First-principles data

compound, space group, system, theory, computed energy gap [eV]
La2Rh4FeSb3, P-4m2, on the lattice of La2Rh4FeAs3, HSE03, 0.00
NiAg2Cu4, R3m, -, LDA, 0.00
Au2GaSe3, Cc, -, HSE, 0.00
Ti4Mo3, R-3m, -, SCAN+rVV10, 0.00